Calculated properties

According to r2SCAN, ScFe$_4$B (space group P6/mmm, hexagonal) has a maximum on-site magnetic moment of 2.77 Bohr magnetons, a saturation magnetic polarisation J$_s$ of 1.30 T, a magnitude of the spin polarization at the Fermi level of 10 % and a min(E$_{non}$-FM) − E$_{FM}$ of 32 meV per magnetic atom.
According to r2SCAN, RhPd$_4$ZnI (space group P4/mmm, tetragonal) has a maximum on-site magnetic moment of 0.49 Bohr magnetons, a saturation magnetic polarisation J$_s$ of 0.00 T, a magnitude of the spin polarization at the Fermi level of 0.00 % and a min(E$_{non}$-FM) − E$_{FM}$ of -6.5 meV per magnetic atom.
According to SCAN, Ba$_4$Ru$_6$O$_{19}$ (space group I23, cubic) has a maximum on-site magnetic moment of 1.33 Bohr magnetons, a saturation magnetic polarisation J$_s$ of 0.00 T and a min(E$_{non}$-FM) − E$_{FM}$ of -136 meV per magnetic atom.
At the r2SCAN+rVV10 level, Mg$_7$Hg$_6$MoTe$_{13}$I (space group R3, rhombohedral) shows a maximum on-site magnetic moment of 3.08 Bohr magnetons, a saturation magnetic polarisation J$_s$ of 0.00 T, a magnitude of the spin polarization at the Fermi level of 0.00 % and a min(E$_{non}$-FM) − E$_{FM}$ of -13 meV per magnetic atom.
According to r2SCAN, V6Ni16Si7 (space group Fm-3m) has a maximum on-site magnetic moment of 1.79 Bohr magnetons, a saturation magnetic polarisation J$_s$ of 0.12 T, a magnitude of the spin polarization at the Fermi level of 4 % and a min(E$_{non}$-FM) − E$_{FM}$ of -30 meV per magnetic atom.
According to r2SCAN+U, Mg$_{13}$Mn$_{17}$O$_{48}$ (space group P-1, triclinic) has a maximum on-site magnetic moment of 2.64 Bohr magnetons, a saturation magnetic polarisation J$_s$ of 0.72 T and a min(E$_{non}$-FM) − E$_{FM}$ of 3 meV per magnetic atom.
According to r2SCAN, KIn$_3$Cr$_2$V$_2$Cl$_{12}$ (space group C2, monoclinic) has a maximum on-site magnetic moment of 3.40 Bohr magnetons, a saturation magnetic polarisation J$_s$ of 0.00 T and a min(E$_{non}$-FM) − E$_{FM}$ of -4 meV per magnetic atom.
At the r2SCAN level, Sr$_2$ZrMoO$_6$ (space group P2$_1$/c, monoclinic) shows a maximum on-site magnetic moment of 0.98 Bohr magnetons, a saturation magnetic polarisation J$_s$ of 0.00 T and a min(E$_{non}$-FM) − E$_{FM}$ of -16 meV per magnetic atom.